First-principles data

Task: estimate the transition-state theory with Eckart tunneling on ωB97M-V//ωB97X-D3(BJ) result for the gas-phase oxidative addition IrCl(CO)3 + SiH2Cl2 → IrH(SiHCl2)Cl(CO)3 (remark: this method missed its lab check on rates; may be far slower at low pressure).
Answer: high-pressure-limit log₁₀(reaction efficiency per collision) at 100 °C -8.1, high-pressure-limit log₁₀(reaction efficiency per collision) at 200 °C -7.6, high-pressure-limit log₁₀(reaction efficiency per collision) at 300 °C -7.3 and high-pressure-limit log₁₀(reaction efficiency per collision) at 400 °C -7.1